{"compound": "Hg3 Mg1 Se1 Te3", "space_group": "R3m, No. 160", "system": "same cell size and shape as MgCd3SeTe3", "method": "HLE17", "calculated energy band gap [eV]": 0.22}